First-principles data

DD-r²SCANH with spin-orbit coupling run on CdAlSbSe (space group R3m, no. 160) finished: excess of the smallest direct bandgap over the fundamental bandgap at the DD-r2SCANH level = 0.00 eV
DD-r²SCANH with spin-orbit coupling run on As4S5 (space group P21/m) finished: excess of the smallest direct bandgap over the fundamental bandgap at the DD-r2SCANH level = 0.28 eV
DD-r²SCANH with spin-orbit coupling run on GaAl3As4 (space group I-43m, no. 217) finished: excess of the smallest direct bandgap over the fundamental bandgap at the DD-r2SCANH level = 0.00 eV
DD-r²SCANH with spin-orbit coupling run on AgAlTe2 (space group I-42d) finished: excess of the smallest direct bandgap over the fundamental bandgap at the DD-r2SCANH level = 0.00 eV
DD-r²SCANH with spin-orbit coupling run on TiSn2O6 (space group P42/mnm) finished: excess of the smallest direct bandgap over the fundamental bandgap at the DD-r2SCANH level = 0.00 eV
DD-r²SCANH with spin-orbit coupling run on MgCdSn2P4 (space group I-4, no. 82) finished: excess of the smallest direct bandgap over the fundamental bandgap at the DD-r2SCANH level = 0.00 eV
DD-r²SCANH with spin-orbit coupling run on Ta2P4O15 (space group P21) finished: excess of the smallest direct bandgap over the fundamental bandgap at the DD-r2SCANH level = 0.02 eV
DD-r²SCANH with spin-orbit coupling run on In2SeS2 (space group Cc) finished: excess of the smallest direct bandgap over the fundamental bandgap at the DD-r2SCANH level = 0.00 eV
DD-r²SCANH with spin-orbit coupling run on NaYO2 (space group R-3m, no. 166) finished: excess of the smallest direct bandgap over the fundamental bandgap at the DD-r2SCANH level = 0.00 eV
DD-r²SCANH with spin-orbit coupling run on orthorhombic LaYO3 finished: excess of the smallest direct bandgap over the fundamental bandgap at the DD-r2SCANH level = 0.02 eV
DD-r²SCANH with spin-orbit coupling run on BaBi2O6 (space group P-31m, no. 162) finished: excess of the smallest direct bandgap over the fundamental bandgap at the DD-r2SCANH level = 0.02 eV
DD-r²SCANH with spin-orbit coupling run on MgHgTe2 (space group R3m, no. 160) finished: excess of the smallest direct bandgap over the fundamental bandgap at the DD-r2SCANH level = 0.00 eV